DFT results

Formula  Symmetry  System  Functional  Mean NN distance [Å]  Slab thickness between the outermost nuclei [Å]  Shortest interatomic distance d_min [Å]
cubic Ir2Si(311)  Fm-3m  11.8 Å thick layer  r2SCAN  2.386  10.66  2.334
tetragonal AlB2P2As(100)  I-4m2  3.4 Å thick layer  r2SCAN  1.980  5.550  1.904
monoclinic CuFeZr3(100)  C2/m  15.7 Å thick layer  r2SCAN  2.524  14.61  2.286
fcc Ni(111)  -  18.0 Å thick layer  PBEsol  2.438  15.94  2.426